Calculated properties

* GaAlSbAs in R3m, Al_i (q = 0), 28-atom simulation cell: r2SCAN max. displacement of host atoms 2.440 Å
* orthorhombic CoTe2 in Pnnm: PBE (remark: doubtful) formation energy per atom -0.13 eV atom⁻¹ [measured: formation enthalpy -19.5 kcal/mol (measured at 603-723 K, corrected to 298 K with estimated heat capacity change, emf cell)]
* CsSrCl3 in P1: PBE lattice parameter a 5.713 Å, b-axis lattice constant 5.713 Å, lattice constant c 5.713 Å, volumetric mass density 2.911 g cm⁻³, average nearest-neighbor distance 3.073 Å, Cl–neighbour distance averaged over the 2 closest atoms 2.857 Å
* scandium aluminum nitride ScAlN2 in P3m1, (11-20) surface, slab thickness = 5.0 Å: PBE average nearest-neighbor distance 1.899 Å, slab thickness between the outermost nuclei 3.477 Å, min. internuclear distance 1.821 Å